{"compound": "PdAsS", "space_group": "P213", "method": "r2SCAN", "phonon-limited resistivity at 300 K along the most conductive direction (r2SCAN, with any spin-orbit correction) [μΩ-cm]": 51.54}
{"compound": "D022 NbNi3", "method": "r2SCAN", "K0 [GPa]": 230}
{"compound": "RhAuBi2", "space_group": "P-3m1, no. 164", "method": "the bands' velocities (r²SCAN, with PBEsol's spin-orbit correction)", "r2SCAN plasma frequency [eV]": 5.25}
{"compound": "Pb2P2S6", "space_group": "P21/c", "method": "r²SCAN+rVV10", "κph,a (300 K, r2SCAN BTE) [W/(m K)]": 0.61, "phonon thermal conductivity along b at 300 K from r²SCAN Boltzmann transport calculations [W/(m K)]": 0.59, "c-axis phonon thermal conductivity κph at T = 300 K (Boltzmann transport equation, r²SCAN meta-GGA) [W/(m K)]": 0.69, "phonon MFP at 50% of cumulative κL at 300 K from the Boltzmann transport equation with r2SCAN [nm]": 21.3, "direction-averaged phonon thermal conductivity of the isotopically pure crystal at 300 K from the Boltzmann transport equation with r2SCAN [W/(m K)]": 0.62, "proportion of heat-carrying phonon scattering due to four-phonon interactions in an r2SCAN BTE calculation at 300 K [%]": 21.5}
{"compound": "LaCd2Al3", "space_group": "P6/mmm", "method": "Meep, on r²SCAN", "248 nm extinction ratio as a wire-grid polarizer [dB]": 19.7, "wire-grid transmission for the passed polarisation at 248 nm [%]": 53}
{"compound": "X1-Gd2SiO5", "method": "r²SCAN, with HSE06's ε∞", "static relative permittivity": 14.4}
{"compound": "Sc2Mg2Rh", "space_group": "I4/mmm, no. 139", "method": "r2SCAN", "modulus of elasticity in shear [GPa]": 31, "Young's modulus E [GPa]": 81}
{"compound": "orthorhombic Ca2Si", "space_group": "Pnma", "method": "HSE06+D3", "net magnetic moment μ [μ_B/atom]": 0.00}